## Sr2Sb2O2S3 in #12, +2.4% biaxial strain parallel to (001), zero out-of-plane strain
r2SCAN results
lowest optical phonon at the zone centre (negative if imaginary): -106.9 cm⁻¹
mean electronic relative permittivity: 7.678
long-wavelength refractive index (mean over directions): 2.771

## W2TiS5Te in #8
MS1 results
remark: doubtful: it includes the strain energy of another functional's geometry
energy of formation: -0.76 eV per atom

## Ga2AlB2N5 in #160
r2SCAN+rVV10+SOC results
hole mass (harmonic mean over directions): 0.607 m_e

## TiAlMoNi in #35
EAM (force field) results
volume: 15.5 Å³ per atom

## LuGeNO2 in Imma
HSE06 results
density: 9.302 g/cm³
mean distance to the nearest neighbour: 1.986 Å
lattice constant a: 5.260 Å
lattice constant b: 7.383 Å
lattice constant c: 5.399 Å
mean distance from the Lu site to its 11 nearest neighbours: 2.621 Å

## BaPdHgIn in #160
PBEsol results
volume: 27.8 Å³ per atom

## C5P4 in #161, at a pressure of 0.5 GPa
r2SCAN+D3(BJ) results
calculated band gap: 2.66 eV

## Mg2BeHgZn2Te6 in #5
r2SCAN results
volume: 30.2 Å³ per atom

## Ba2Y2O5 in #46
HSE06 results
volume: 18.5 Å³ per atom

## ZrTi3N4O2 in Cm
PBEsol results
volume: 11.4 Å³ per atom

## Ba3MgO in #221
SevenNet-0 (machine-learned potential) results
energy of formation: -1.07 eV per atom

## SrPbHf2O6 in #44
PBEsol results
mean electron mass: 0.48 electron masses

## VGaF6 in R-3, on the lattice of NiGaF6
r2SCAN results
largest spin moment on one atom: 1.648 μB

## MnAgZnIn in #99, uniaxially strained by -1.5% along [110]
PBEsol+DMFT results
largest lasting moment of a d shell in the paramagnet: 3.290 μB
largest instantaneous moment of a d shell: 3.465 μB

## ScNb2Zn in #123
r2SCAN results
calculated band gap: 0.00 eV

## Ca2ZnCd3Ga2Al2 in #5, +1.5% [001]/[010] shear strain
PBEsol results
lowest optical phonon at the zone centre (negative if imaginary): 48.54 cm⁻¹